Calculated properties

B₂NAs (No. 12), (010) facet, slab thickness = 6.6 Å | DFT (r2SCAN) (remark: doubtful: it includes the strain energy of another functional's geometry) | E_surf 0.37 J/m²
M'-type YTaO₄, (010) facet, slab thickness = 16.6 Å | HSE06@PBE | E_vac − E_CBM 2.81 eV
BaMgC2O6 (R-3m), (11-20) surface, 5.0 Å film | DFT (PBEsol) | E_surf 0.79 J/m²
tungsten molybdenum silicide WMoSi₄ (No. 67), (110) facet, slab thickness = 3.9 Å | DFT (PBEsol) | mean nearest-neighbour distance 2.400 Å | film thickness measured between the outermost atomic centers 3.849 Å | minimum distance between any two atoms 2.342 Å